Simulation summary

ωB97M-V/SMD//B3LYP-D4 predicts that the aqueous cleavage of the B-O bond of B(OH)2-OSi(OH)3 (a cluster model of borosilicate glass) by OH⁻ (6 further explicit waters, etchant at 1 mol/L, associative path) (remark: this method missed its lab check) has a ΔEel(separated reactants → product complex) of -98.3 kJ/mol.
ωB97M-V/SMD//B3LYP-D4 predicts that H3PO4 attack on a Ge(OH)3-OGe(OH)3 cluster representing GeO2 with Ge–O bond rupture in aqueous medium (2 further explicit waters, etchant at 1 mol/L, associative path) (remark: this method missed its lab check) has a ΔEel(separated reactants → product complex) of -59.6 kJ/mol.